formula	symmetry	system	theory	calculated band-gap energy [eV]
Sr$_{3}$NiN$_{2}$O	P4/mmm, #123	-	M06-SX	2.72
Si$_{3}$H$_{12}$AlN	R3m, #160	-	HSE	5.56
Mn$_{2}$In$_{3}$	P4/m, #83	at the lattice parameters of Ti$_{2}$In$_{3}$	HISS	0.00
Ni$_{8}$Mg	I4/mmm, #139	-	HSE	0.00
CoNi$_{3}$Sn$_{2}$	P-3m1, #164	-3.6% (0001) biaxial strain, out-of-plane dimension fixed	HSE	0.00
Cd$_{3}$STe$_{2}$	Imm2, #44	-1% equibiaxial strain in (001)	r²SCAN+rVV10	0.95
KBa$_{2}$O$_{6}$I	Fm-3m, #225	-	WC	2.52
Ti$_{2}$CoAl$_{3}$	P6$_{3}$/mmc, #194	-	GAM	0.00
CoB2O4	C2/c	spins up-down-up-down	N12	0.00
TlVF$_{8}$	Amm2, #38	+2% uniaxial deformation along [001], cell otherwise fixed	M06-SX	3.77
InB$_{7}$P$_{6}$As$_{2}$	P3m1, #156	+1.6% equibiaxial strain in (0001)	HSE06+D3(BJ)	0.00
In$_{5}$GaAlAs$_{7}$	R3m, #160	-	MS-B86bl	0.00
KTlO	C2/m, #12	-1.2% uniaxial strain parallel to [010]	GW (G0W0@HSE06)	2.41
PtTaSe$_{4}$	C2/m, #12	-	rMGGAC	0.00
Ta$_{3}$NbW$_{2}$C$_{3}$	P3m1, #156	P3m1 configuration, 25% heteroatomic pairs	r²SCAN+SOC	0.00
RuMo5Cu2	P-6m2	-	HSE	0.00